{"compound": "cubic Ag1 Al5 S8", "space_group": "F-43m, #216", "method": "DFT-r2SCAN", "Ag-projected mean phonon frequency [1/cm]": 104, "Al-projected mean phonon frequency [1/cm]": 282, "S-projected mean phonon frequency [1/cm]": 272}
{"compound": "cubic Ge1 Ni2 Zn3", "space_group": "Fd-3m, #227", "method": "DFT-r2SCAN", "Ni-projected mean phonon frequency [1/cm]": 189, "Zn-projected mean phonon frequency [1/cm]": 127, "Ge-projected mean phonon frequency [1/cm]": 187}
{"compound": "rhombohedral P2 Se6 Sn1", "space_group": "R3, #146", "method": "r2SCAN+rVV10", "Sn-projected mean phonon frequency [1/cm]": 123, "P-projected mean phonon frequency [1/cm]": 371, "Se-projected mean phonon frequency [1/cm]": 135}
{"compound": "monoclinic NbP2 (niobium diphosphide)", "space_group": "C2/m, #12", "method": "DFT-r2SCAN", "Nb-projected mean phonon frequency [1/cm]": 232, "P-projected mean phonon frequency [1/cm]": 301}
{"compound": "orthorhombic As4 Ba1 Sr2", "space_group": "Fdd2, #43", "method": "r2SCAN+rVV10", "Ba-projected mean phonon frequency [1/cm]": 92, "Sr-projected mean phonon frequency [1/cm]": 107, "As-projected mean phonon frequency [1/cm]": 134}
{"compound": "LiMgAlF6", "space_group": "P321", "method": "DFT-r2SCAN", "Li-projected mean phonon frequency [1/cm]": 362, "Mg-projected mean phonon frequency [1/cm]": 333, "Al-projected mean phonon frequency [1/cm]": 468, "F-projected mean phonon frequency [1/cm]": 338}
{"compound": "MgHgSe2", "space_group": "P-4m2", "method": "r2SCAN+rVV10", "Mg-projected mean phonon frequency [1/cm]": 247, "Hg-projected mean phonon frequency [1/cm]": 59, "Se-projected mean phonon frequency [1/cm]": 141}
{"compound": "monoclinic NbO2 (niobium(IV) oxide)", "space_group": "C2, #5", "method": "DFT-r2SCAN", "Nb-projected mean phonon frequency [1/cm]": 242, "O-projected mean phonon frequency [1/cm]": 418}
{"compound": "quadruple perovskite LaCu3Fe4O12", "method": "r2SCAN+U", "La-projected mean phonon frequency [1/cm]": 144, "Cu-projected mean phonon frequency [1/cm]": 268, "Fe-projected mean phonon frequency [1/cm]": 244, "O-projected mean phonon frequency [1/cm]": 439}
{"compound": "orthorhombic Ni1 O4 Pt1", "space_group": "Cmmm, #65", "method": "r2SCAN+U", "⟨ωph⟩ [1/cm]": 401, "Debye temperature θD from the average phonon frequency [K]": 769, "max. phononic bandgap width [1/cm]": 14, "zero-point energy correction [meV atom⁻¹]": 74.6, "isochoric specific heat capacity (298 K) [J g⁻¹ K⁻¹]": 0.340}
{"compound": "monoclinic Cd1 Mg1 Se1 Te1", "space_group": "Cc, #9", "method": "r2SCAN+rVV10", "Mg-projected mean phonon frequency [1/cm]": 239, "Cd-projected mean phonon frequency [1/cm]": 96, "Te-projected mean phonon frequency [1/cm]": 103, "Se-projected mean phonon frequency [1/cm]": 138}
{"compound": "tetragonal Ba4 Hf3 O10", "space_group": "I4/mmm, #139", "method": "DFT-r2SCAN", "Ba-projected mean phonon frequency [1/cm]": 103, "Hf-projected mean phonon frequency [1/cm]": 167, "O-projected mean phonon frequency [1/cm]": 367}
{"compound": "tetragonal C16H6O10Ti2", "space_group": "I4122, #98", "method": "r2SCAN+rVV10", "Ti-projected mean phonon frequency [1/cm]": 323, "H-projected mean phonon frequency [1/cm]": 1662, "C-projected mean phonon frequency [1/cm]": 908, "O-projected mean phonon frequency [1/cm]": 502}
{"compound": "trigonal Ba3 Mo1 O9 Ta2", "space_group": "P-3m1, #164", "method": "r2SCAN+U", "Ba-projected mean phonon frequency [1/cm]": 106, "Ta-projected mean phonon frequency [1/cm]": 178, "Mo-projected mean phonon frequency [1/cm]": 235, "O-projected mean phonon frequency [1/cm]": 400}
{"compound": "hexagonal Cs1 S2 Yb1", "space_group": "P63/mmc, #194", "method": "r2SCAN+rVV10", "⟨ωph⟩ [1/cm]": 149, "Debye temperature θD from the average phonon frequency [K]": 285, "max. phononic bandgap width [1/cm]": 66, "zero-point energy correction [meV atom⁻¹]": 27.6, "isochoric specific heat capacity (298 K) [J g⁻¹ K⁻¹]": 0.256}
{"compound": "monoclinic Ag3 F6 Zn1", "space_group": "P21/c, #14", "method": "DFT-r2SCAN", "Ag-projected mean phonon frequency [1/cm]": 100, "Zn-projected mean phonon frequency [1/cm]": 187, "F-projected mean phonon frequency [1/cm]": 235}